Calculated properties

Crystal  Symmetry  Case  Theory  Remark  Conduction-band effective mass [mₑ]
BaHgF$_2$Cl$_2$  R$\bar{3}$m  -  GGA-PBEsol  -  0.83
Sc$_2$Ge$_2$Se$_5$  P$\bar{3}$m1  -  RPBE  -  0.26
ordered Sn$_{0.5}$Si$_{0.5}$O$_2$  C2  -  DFT-LDA  -  0.59
Bi$_2$Te$_2$Se  -  sheet, in-plane ε$_{xx}$ = ε$_{yy}$ = +0.8%  PBEsol+D3(BJ)  -  0.09
WCrO$_6$  P2$_1$/m  -  rev-vdW-DF2  -  1.20
YInN2  R-3m  -  WC  -  0.18
YLuSi$_2$O$_7$  C2  uniaxial strain ε = -0.8% along [001]  r²SCAN  -  0.52
Na$_2$CO$_3$  C2/m  (100) in-plane biaxial strain of +1.2%  revPBE+D3(BJ)  -  0.64
SnBr$_4$  P2$_1$/c  -  DFT-LDA  -  0.52
ordered Si$_{0.5}$Ge$_{2.5}$P$_4$  Cc  -  GGA-PBE  doubtful: the gap is so narrow that the bands may be inverted  0.32
WMo3S6Se2  Pm  +0.5% uniaxial strain along [010]  GLLB-SC  doubtful  0.69
KAgCl$_2$  P$\bar{3}$m1  lattice parameters set to RbAgCl$_2$ values  rSCAN  -  0.40
InGa$_5$As$_3$P$_3$  P3m1  -  WC  doubtful: the gap is so narrow that the bands may be inverted  0.08
ordered Hf$_{0.75}$Zr$_{0.25}$Se$_2$  P$\bar{4}$2m  -  AM05  -  0.37
YScAlN3  P3m1  -  GGA-PBEsol  doubtful: the gap is so narrow that the bands may be inverted  0.27
ordered W$_{0.5}$Mo$_{0.5}$S$_2$  Pm  (001) in-plane biaxial strain of +0.5%  DFT-LDA  doubtful  0.60
Zr$_3$Cl$_4$F$_2$  -  sheet, uniaxially strained in-plane by -0.75%, normal to a shortest lattice vector  GGA-PBEsol  doubtful  1.10
Sc$_2$NBr$_3$  Ibam  under an applied pressure of 3 GPa  WC  -  1.56
m-HfO$_2$  -  -  PW91+U  -  1.48
In$_2$ScAlO$_6$  Cm  -  DFT-LDA  -  0.29
AsI$_3$  R$\bar{3}$  uniaxial strain ε = +1.6% along [1$\bar{1}$00]  r2SCAN+D3(BJ)  -  0.76
Na$_2$HOI  Pnma  -  PBE+D3(BJ)  -  0.39
WMoS$_2$Se$_2$  P$\bar{6}$m2  -  GGA-PBE  -  0.63
LaCo$_3$B$_4$O$_{12}$  R32  +3% (0001) biaxial strain, out-of-plane dimension fixed  LAK  -  2.08
Cs$_3$LuI$_3$Br$_3$  R3m  under an applied pressure of 1 GPa  GGA-PBEsol  -  0.38
ordered AlP$_{0.5}$As$_{0.5}$  P3m1  (11$\bar{2}$0) in-plane biaxial strain of -4.5%  PBE+D3  -  0.34
LaLuAl$_2$O$_6$  Imm2  (100) in-plane biaxial strain of -1.5%  GGA-PBEsol  -  0.80
SnGeSeTe  Pm  applied [100]–[010] shear of +3.6%  r2SCAN+rVV10  doubtful: two programs disagree under rev-vdW-DF2  0.26
Cs2CuBiF6  Fm-3m  -  PBEsol+D3(BJ)  -  0.93
ordered MoS$_{0.25}$Se$_{1.75}$  Pm  (001) in-plane biaxial strain of -3%  GFN1-xTB (tight binding)  doubtful: it relaxed to a cell whose proportions differ from the given one's by over 8%  0.79
Hf2ZrTiO8  P-4m2  -  WC  -  1.29
CsSb$_4$F$_{13}$  I$\bar{4}$  -  PBE+D3(BJ)  -  1.79